Crystal	Symmetry	Method	Lowest optical phonon at the zone centre (negative if imaginary) [cm⁻¹]
HgBeZn2S2Se2	P2, monoclinic	PET-MAD-S 1.6 (machine-learned potential)	44.87